Simulation summary

| Formula | Case | Functional | Remark | Result |
|---|---|---|---|---|
| (110)-oriented SrTiO₃/BaTiO₃ perovskite superlattice | space group Pm, 1 then 3 cation planes repeated, no applied stress | r2SCAN+rVV10 | not checked against measurements | maximum O displacement from the ideal position 0.07 Å |
| anatase-type TiO₂ with Ti-site co-doping by 3 Ga and 3 Ta per 8 formula units | single SQS, zero stress, space group P1 | r2SCAN+rVV10 | not checked against measurements | maximum O displacement from the ideal position 0.65 Å |
| anatase-type TiO₂ with Ti-site co-doping by 1 Sc and 1 Ta per 16 formula units | minimum-energy arrangement among those tried, cell and ions relaxed to zero stress, Pmm2 | r2SCAN+rVV10 | not checked against measurements | maximum O displacement from the ideal position 0.15 Å |
| perovskite SrTiO3 with 1 Ba for Sr in 4 formula units | (001) film at +1% biaxial strain, space group Pmm2 | r2SCAN+rVV10 | not checked against measurements; for one orientation of the dopants | maximum O displacement from the ideal position 0.04 Å |
| SrTiO₃ perovskite with 2 In on Ti sites and 1 oxygen vacancy per 4 f.u. | lowest-energy config. found, stress = 0, SG Cm | r2SCAN+rVV10 | not checked against measurements | maximum O displacement from the ideal position 0.77 Å |
| perovskite SrTiO3 with 2 Y for Ti and 1 O vacancy in 8 formula units | lowest arrangement found, stress-free, space group P1 | r2SCAN+rVV10 | not checked against measurements | maximum O displacement from the ideal position 0.74 Å |
| anatase-type TiO₂ with Ti-site co-doping by 2 Sc and 2 Ta per 8 formula units | minimum-energy configuration among those examined, no residual stress, sp. gr. P-1 | r2SCAN+rVV10 | not checked against measurements | maximum O displacement from the ideal position 0.17 Å |
| perovskite SrTiO3 with 4 Ba for Sr in 8 formula units | one quasi-random cell, (110) film at +2% biaxial strain, space group Cc | r2SCAN+rVV10 | not checked against measurements; for one orientation of the dopants | maximum O displacement from the ideal position 0.08 Å |
| SrTiO₃ (perovskite, 4 f.u. cell, 1 Ba in place of Sr) | (001) film clamped to the lattice of SrVO3, space group Cmm2 | r2SCAN+rVV10 | not checked against measurements; for one orientation of the dopants | maximum O displacement from the ideal position 0.15 Å |
| SrTiO₃-based perovskite alloy with 1 La on the Sr sublattice and 1 N on the O sublattice per 4 formula units | most stable configuration found, fully relaxed cell, P1 symmetry | r2SCAN+rVV10 | not checked against measurements | maximum O displacement from the ideal position 0.32 Å; maximum N displacement from the ideal position 0.10 Å |
| SrTiO₃ (perovskite, 8 f.u. cell, 4 Ca in place of Sr) | one quasi-random cell, (001) film at -1% biaxial strain, space group Pm | r2SCAN+rVV10 | not checked against measurements; for one orientation of the dopants | maximum O displacement from the ideal position 0.39 Å |
| SrTiO₃ (perovskite, 4 f.u. cell, 1 Zr in place of Ti) | P4 film, (001) orientation, epitaxially clamped to LaNiO₃ | r2SCAN+rVV10 | not checked against measurements; for one orientation of the dopants | maximum O displacement from the ideal position 0.48 Å |
| SrTiO₃ (perovskite, 4 f.u. cell, 1 Zr in place of Ti) | (110) layer biaxially strained by -2%, P1 space group | r2SCAN+rVV10 | not checked against measurements; for one orientation of the dopants | maximum O displacement from the ideal position 0.35 Å |
| SrTiO₃ perovskite with 2 Sc on Ti sites and 1 oxygen vacancy per 8 f.u. | most stable configuration found, fully relaxed cell, P1 symmetry | r2SCAN+rVV10 | not checked against measurements | maximum O displacement from the ideal position 0.56 Å |
| SrTiO₃ (perovskite, 4 f.u. cell, 3 Ba in place of Sr) | lowest arrangement found, (111) film at +2% biaxial strain, space group Pm | r2SCAN+rVV10 | not checked against measurements; for one orientation of the dopants | maximum O displacement from the ideal position 0.05 Å |
| (Al + Ta)-doped rutile TiO₂ (8-f.u. cell, Ti sites substituted with 1 Al and 1 Ta) | epitaxial (110) film at a biaxial strain of +2%, most stable of the arrangements tested, P1 structure | r2SCAN+rVV10 | not checked against measurements; for one orientation of the dopants | maximum O displacement from the ideal position 0.05 Å |
| SrTiO₃ (perovskite, 8 f.u. cell, 1 C in place of Ti) | P1 symmetry, relaxed to zero stress | r2SCAN+rVV10 | not checked against measurements | maximum O displacement from the ideal position 0.47 Å |
| CaTiO₃ perovskite with 2 Ga on Ti sites and 1 oxygen vacancy per 8 f.u. | cell relaxed to zero stress, most favorable configuration found, in space group Pm | r2SCAN+rVV10 | not checked against measurements | maximum O displacement from the ideal position 0.55 Å |
| perovskite BaTiO3 with 4 Ca for Ba in 8 formula units | one quasi-random cell, stress-free, space group Pmm2 | r2SCAN+rVV10 | not checked against measurements | maximum O displacement from the ideal position 0.32 Å |